{"compound": "Co2RuNiCu3", "space_group": "Fmm2, no. 42", "system": "I4mm-type order, 40% pairs of dissimilar atoms", "method": "r2SCAN meta-GGA", "density of states within about 0.4 eV of the Fermi energy [states/eV per atom]": 0.842, "spin polarization P close to the Fermi level [%]": -37.79, "largest on-site spin moment [μB]": 2.024}
{"compound": "Cs2InF5", "space_group": "P4/mmm", "method": "GGA-PBEsol", "ΔHf [eV per atom]": -2.73}
{"compound": "Ba2SrSn2O7", "space_group": "I4/mmm, no. 139", "system": "pressurized to 10 GPa", "method": "r2SCAN meta-GGA", "volumetric change [%]": -6.385}
{"compound": "Ta4FeCu3", "space_group": "Pmmm, no. 47", "method": "PBEsol+DMFT", "max. long-lived d moment (PM state) [μB]": 0.873, "max. instantaneous d moment [μB]": 1.884, "ratio of the quasiparticle effective mass to the band mass": 1.536}
{"compound": "K2AgMnBr6", "space_group": "C2/m", "system": "spins ferromagnetic", "method": "GGA-PBEsol", "net spin moment [μB per atom]": 0.40}
{"compound": "IrCu3Al3", "space_group": "R3m, no. 160", "method": "OFR2", "density of states within about 0.2 eV of the Fermi energy [states/eV per atom]": 0.356}
{"compound": "MgHg3S2Se2", "space_group": "R3m, no. 160", "system": "under biaxial strain of +2% in the (0001) plane", "method": "r2SCAN meta-GGA", "elastic strain energy [meV per atom]": 5.856, "average of the two in-plane principal stresses (tension taken as positive) [GPa]": 1.751}
{"compound": "CuAu-type copper indium sulfide", "system": "under biaxial strain of -0.8% in the (001) plane", "method": "evGW0@r²SCAN", "strong-absorption onset (α = 10 μm⁻¹) [eV]": 2.118, "reflectivity at 589 nm [%]": 25.49, "real refractive index (589 nm)": 2.961, "extinction coefficient k at 589 nm": 0.455, "real refractive index (193 nm)": 2.552, "extinction coefficient k at 193 nm": 1.788, "experiment": "unstrained CuInS2 (chalcopyrite, I-42d): refractive index 2.6"}